Computed values

1. bare Cu(111), Ge atom (bonded to 2 H, and to 3 Cu of the surface) of intact adsorbed GeH2, coverage 1.14 per nm²: r2SCAN on r2SCAN+rVV10 geometries (remark: at best metastable, as a reacted form is lower) ground-state q_Bader(Ge) 0.46 e, q_Bader(Ge) with the core hole (hole charge included) 0.26 e, Bader electrons gained by the adsorbate upon core-hole creation (overestimates the charge transfer) 1.02
2. diamond-cubic Ge (Fd-3m), Se on Ge's site, at the measured lattice, charge +2, atom: Ge with 3 Ge at 2.45 Å and 1 Se at 2.60 Å, 2.6 Å from the defect: r2SCAN meta-GGA Ge Bader charge q (ground state) 0.17 e
3. rutile GeO2, F_O–N_O complex, charge 0, atom: Ge with 1 N at 1.81 Å, 4 O at 1.82 to 1.92 Å and 1 F at 2.08 Å, 1.8 Å from the defect: r2SCAN meta-GGA Ge Bader charge q (ground state) 2.50 e, defect-induced change in the Bader charge on germanium -0.08 e
4. germanium in place of an tantalum atom in amorphous Ta36Si14N50, mean across local environments, one per site: r2SCAN meta-GGA (remark: a learned potential made the glass) Bader charge of Ge 0.95 e, volume of the Bader basin of Ge 12.2 Å^3, μ(Ge) 0.0 μ_B, minimum interatomic distance to Ge 1.91 Å
5. RuAl (Pm-3m, cubic), Ge_Al: r2SCAN meta-GGA Bader charge on Ge 0.24 e, Ge magnetic moment 0.0 μ_B, Ω_rel 0.0 Å^3, shortest Ge-Ru interatomic distance 2.55 Å, shortest Ge-Al interatomic distance 3.02 Å
6. zincblende Si0.5Ge0.5, v_Si–H_i complex, an ordered alloy, charge +1, atom: Ge with 1 H at 1.54 Å and 3 Si at 2.39 Å, 1.5 Å from the defect: r2SCAN meta-GGA (remark: leaves out electrons in basins with no nucleus) Ge Bader charge q (ground state) -0.03 e, defect-induced change in the Bader charge on germanium 0.32 e
7. TaC (Fm-3m, cubic), Ge_Ta: r2SCAN meta-GGA Bader charge on Ge 1.38 e, Ge magnetic moment 0.0 μ_B, Ω_rel 0.5 Å^3, shortest Ge-C interatomic distance 2.19 Å
8. NiAl (Pm-3m), Ge on Al's site at the antiphase boundary on (112), with a shift of 1/2[11-1]: r2SCAN meta-GGA QTAIM charge of Ge in the site adjacent to the fault plane -0.45 e, nearest-neighbour distance of Ge at the site closest to the fault plane 2.389 Å, QTAIM charge of Ge at a site remote from the fault -0.14 e, nearest-neighbor distance of Ge far from the fault 2.455 Å, relaxation volume at a bulk-like site far from the fault plane 0.6 Å^3
9. wurtzite AlN (P63mc), Ge on Al's site, charge -1, atom: Ge with 3 N at 2.02 Å, part of the defect: r2SCAN meta-GGA Ge Bader charge q (ground state) 1.00 e
10. Ta (Im-3m), Ge on Ta's site at the coherent twin boundary on (112), after sliding sideways from the ideal structure: r2SCAN meta-GGA QTAIM charge of Ge in the site adjacent to the fault plane -1.05 e, nearest-neighbour distance of Ge at the site closest to the fault plane 2.813 Å, QTAIM charge of Ge at a site remote from the fault -1.07 e, nearest-neighbor distance of Ge far from the fault 2.864 Å, relaxation volume at a bulk-like site far from the fault plane -3.0 Å^3
11. InN (P63mc), Ge on In's site at the I1 stacking fault on (0001), charge +1: r2SCAN meta-GGA QTAIM charge of Ge in the site adjacent to the fault plane 2.01 e, nearest-neighbour distance of Ge at the site closest to the fault plane 1.914 Å, QTAIM charge of Ge at a site remote from the fault 2.02 e, nearest-neighbor distance of Ge far from the fault 1.913 Å
12. Al3Sc (Pm-3m, cubic), Ge_Sc at the (111) APB, displacement vector 1/2[1-10]: r2SCAN (VASP) QTAIM charge of Ge in the site adjacent to the fault plane -1.2 e, minimum Ge–Al separation for the site nearest the fault plane 2.770 Å, off-center displacement of Ge at the site closest to the fault plane 0.37 Å, QTAIM charge of Ge at a site remote from the fault -0.9 e, d_min(Ge–Al) far from the fault 2.740 Å, off-site shift Δr(Ge) at a site remote from the fault 0.19 Å
13. 4H-SiC (P63mc), Ge on Si's site next to interstitial H, 4H polytype, charge +1, on the Si site with 4 C at 1.89 to 1.90 Å, atom: Ge with 4 C at 1.94 to 2.04 Å, part of the defect: r2SCAN meta-GGA Ge Bader charge q (ground state) 1.54 e